When (01-12) cleavage of LiTaO<sub>3</sub> (space group R3c, No. 161) (LiNbO<sub>3</sub>-type, cleaved between atomic layers 1.03 Å apart to give Li- and O-terminated surfaces) is calculated with r²SCAN+rVV10 on r²SCAN geometries (remark: not checked against measurements), the σ<sub>max</sub> of the rigid traction–separation curve (estimated at the r²SCAN peak position) is 26.5 GPa.